Formula & Symmetry & Functional & Remark & Formation energy [eV per atom] \\
\hline
Mg$_{2}$Zn$_{3}$S$_{4}$Se & R3m & DFT (PBEsol) & doubtful: it includes the strain energy of another functional's geometry & -0.95 \\
In$_{5}$Al$_{2}$GaTe$_{8}$ & C2 & DFT (PBEsol) & - & -0.28 \\